First-principles data

Q: What does MACE-MPA-0 (machine-learned potential) give for TiVO$_{4}$ (space group P$\bar{4}$2$_{1}$m)?
A: The ΔE relative to the I41md configuration is -1.328 meV per atom.

Q: What does r²SCAN give for WSiO$_{4}$ (space group I4$_{1}$md) (ordered variant in Imm2) (remark: doubtful: a label or description may not fit the structure that was computed)?
A: The ΔE relative to the I41md configuration is -0.005 meV per atom.